Q: What does HSE06-D3(BJ)//r²SCAN+rVV10 give for the reaction EtOH → OEt* + H* (by O-H scission; EtOH = ethanol) on a-Al2O3 with an OH site density of 7.2 sites/nm² (1.11 nm² cell) (remark: r2SCAN+rVV10 missed its lab check on barriers; one patch of a glass that a learned potential made; the slab has a lower form)?
A: The activation barrier (from the adsorbed state) is 0.54 eV and the transition-state energy (relative to the separated reactants) is -0.55 eV.